Calculated properties

CoNi3B2 (Fmm2) was studied in DFT (LDA), where its total magnetic moment per atom equals 0.1 μ_B/atom.
Within DFT (PBEsol), VSn4S9Se (P3m1) is found to have a near-Fermi-level density of states (DOS, window half-width ≈ 0.4 eV) of 0.193 states/eV per atom, a spin polarisation in the vicinity of the Fermi level of 76.12 % and a maximum atom-resolved spin moment of 1.202 μB.